Ba1 S4 Zn3 [P3121], point defect P_S by r²SCAN+rVV10, against HSE06's band edges => depth of the donor charge transition level from the CBM 2.43 eV, acceptor ionization energy ΔE_A from the valence band edge 1.35 eV, depth of the defect's deepest level from the nearer band edge 1.35 eV, E_peak of the acceptor emission 1.47 eV, classical barrier for nonradiative carrier capture 1.35 eV
Al2 Be1 N4 Si1 [Pmn21], point defect Co_i by r²SCAN, against HSE06's band edges => depth of the donor charge transition level from the CBM 2.64 eV, acceptor ionization energy ΔE_A from the valence band edge 4.48 eV, depth of the defect's deepest level from the nearer band edge 2.64 eV
As2 Be1 Si3 [I-4m2], point defect H_i by r²SCAN, against HSE06's band edges => depth of the donor charge transition level from the CBM 0.42 eV, depth of the defect's deepest level from the nearer band edge 0.42 eV, acceptor ionization energy ΔE_A from the valence band edge 0.69 eV, ΔE_form(H_i, q = +1) at the VBM 1.32 eV
YSiTe3 [R-3], Te vacancy by r²SCAN+rVV10, against HSE06's band edges => depth of the donor charge transition level from the CBM 0.98 eV, depth of the defect's deepest level from the nearer band edge 0.62 eV